{"formula": "C10H6Cl2N2S2", "sg": "P-1", "case": "at 2 GPa", "xc": "MGGAC", "directional harmonic mean hole mass ⟨1/mh*⟩⁻¹ [mₑ]": 4.435}